First-principles data

Calculations on ordered PbZr₀.₅Ti₀.₅O₃ (P4/mmm, no. 123) (optimized at 5 GPa starting from Cmmm) with DFT-PBE yield a lattice constant a of 5.695 Å, a lattice constant c of 4.067 Å, a density of 8.177 g/cm³, a mean distance to the nearest neighbour of 2.153 Å and a shortest distance from Pb to another atom of 2.848 Å.
With DFT-PBE, we obtain for TmMn6Ga2Sn4 (P6/mmm) a lattice constant a of 5.355 Å and a lattice constant c of 8.799 Å.
With DFT-PBE, we obtain for DyCo₈NiSi₂ (I4₁/amd, no. 141) a lattice constant a of 9.642 Å and a lattice constant c of 6.265 Å.
With DFT-PBEsol, we obtain for AgCuAl₂ (Pmm2, no. 25) a lattice constant a of 2.862 Å, a lattice constant b of 4.190 Å, a lattice constant c of 4.923 Å, a density of 6.339 g/cm³ and a mean distance to the nearest neighbour of 2.647 Å.